Calculated properties

Task: estimate the r2SCAN+D3(BJ) result for PdPt₅AlIn intermetallic (space group #71).
Answer: volume 15.2 Å³ per atom

Q: What does HISS give for Pt₂AgGa₂ intermetallic (space group #127)?
A: The density of states within about 0.2 eV of the Fermi level is 0.160 states/eV per atom.

Q: What does DFT-PBEsol give for a neutral antimony interstitial (Sbᵢ) in In₃Al₃P₄Sb₂ (space group #1) (48-atom cell, from the pure elements) (remark: doubtful)?
A: The defect formation energy is 2.39 eV.

Q: What does DFT-PBEsol give for a calcium-for-molybdenum substitution (Ca_Mo) in wolframite-type NiMoO₄ (1 in 4) (remark: not the ground state)?
A: The net spin moment of the cell is 4.002 μB and the largest spin moment on one atom is 0.794 μB.

Q: What does SevenNet-0+D3(BJ) (machine-learned potential) give for the barium aluminum gallium oxide Ba₂AlGa₃O₈ (space group #143)?
A: The highest zone-centre vibration of the computed cell is 890.8 cm⁻¹.

Q: What does AK13 give for a lead-for-lithium substitution (Pb_Li) in lithium scandium niobium oxide LiSc₂NbO₆ (space group #146) (1 in 4)?
A: The theoretical widest gap near the Fermi level is 2.150 eV and the theoretical gap between filled and empty levels is 0.792 eV.

Task: estimate the DFT (r2SCAN) result for a (110) slab of tin platinum germanide SnPtGe (space group #216) (6.6 Å film).
Answer: theoretical band gap 0.00 eV

Q: What does HISS give for TiMo₅Pt₂ intermetallic (space group #115)?
A: The density of states within about 0.4 eV of the Fermi level is 0.754 states/eV per atom.